Simulation summary

Q: What does r2SCAN meta-GGA give for GaP (F-43m) with Mg on 6.25% of the Ga sites (1.5×10²¹ cm⁻³) (periodic array of neutral dopants, at the undoped r2SCAN lattice, no spin-orbit coupling) (remark: not checked against measurements)?
A: The dopant scattering potential for holes (rms matrix element times cell volume, between states 0.81 Å⁻¹ apart and 0.29 eV from the band edge) is 53 eV Å³.

Q: What does r2SCAN meta-GGA give for AlAs (F-43m) with Cd on 3.12% of the Al sites (6.8×10²⁰ cm⁻³) (periodic array of neutral dopants, at the undoped r2SCAN lattice, no spin-orbit coupling) (remark: not checked against measurements)?
A: The dopant scattering potential for holes (rms matrix element times cell volume, between states 0.55 Å⁻¹ apart and 0.17 eV from the band edge) is 98 eV Å³.